DFT results

According to r2SCAN meta-GGA, Ga2Ag4Ca in #136 has a distance between the nearest silver and gallium atoms of 2.63 angstrom and a distance between the nearest calcium and gallium atoms of 3.22 angstrom.
According to r2SCAN+rVV10, Rb3CrNp3Se8 in R-3m has a distance between the nearest chromium and selenium atoms of 2.67 angstrom, a distance between the nearest neptunium and selenium atoms of 2.89 angstrom and a distance between the nearest rubidium and selenium atoms of 3.38 angstrom.